{"compound": "hexagonal AlCuZn2", "space_group": "P6_3/mmc", "method": "DFT-r2SCAN", "volume [Å³ per atom]": 14.4}
{"compound": "hexagonal Ga5Si", "space_group": "P-62m", "method": "rev-vdW-DF2", "formation energy [eV per atom]": 0.16}